{"compound": "wurtzite ZnO", "space_group": "P63mc", "system": "Cu on Zn's site next to Si on Zn's site, charge +1, C1 symmetry", "method": "HSE06 at r2SCAN's lattice", "mean Si–O distance (defect Si to 4 O neighbours) [angstrom]": 1.654}